DFT results

## MoCl5(ads) → MoCl4(ads) + Cl(ads) on Mo(110) at an O precoverage of 10.7 nm⁻², in-plane cell area 1.12 nm²
rev-vdW-DF2 results
remark: this method missed its lab check on clean surfaces' barriers; the layer has a lower arrangement that the search missed; the layer rearranges into a higher form than its reference, and a lower one may exist; the clean surface's value is doubtful; further bonds break past the saddle
transition-state destabilization relative to the clean surface, both energies referenced to the gas (positive = less stable): 4.25 eV

## reaction Ru(EtCp)(dmpd)* → Ru(cyclo[C(CHCH3)CHCHCHCH])(dmpd)* + H* on Ru(0001) precovered with 7.5 NH per nm², 1.59 nm² cell, dmpd: 2,4-dimethylpentadienyl
RPBE//rev-vdW-DF2 results
remark: it binds differently on the clean surface
transition-state destabilization relative to the clean surface, both energies referenced to the gas (positive = less stable): 1.02 eV

## the reaction MoCl5* + Si* → MoCl4* + SiCl* on Si-terminated tetragonal MoSi2(112) precovered with 16.9 Si per nm², 1.24 nm² cell
RPBE//rev-vdW-DF2 results
remark: the layer has a lower arrangement that the search missed; the surface itself rearranges; the layer rearranges into a lower form than its reference
transition-state destabilization relative to the clean surface, both energies referenced to the gas (positive = less stable): 0.64 eV

## dissociation of adsorbed H2 into 2 adsorbed H atoms on Ir(111) at an EtCp coverage of 1.2 nm⁻², in-plane cell area 1.61 nm²
r2SCAN+rVV10//rev-vdW-DF2 results
remark: the same calculation in rev-vdW-DF2 missed its lab check on clean surfaces' barriers; the saddle is mainly another motion than the bond's breaking; the clean surface's cell may differ in width; the clean surface's value is doubtful
transition-state destabilization relative to the clean surface, both energies referenced to the gas (positive = less stable): 0.03 eV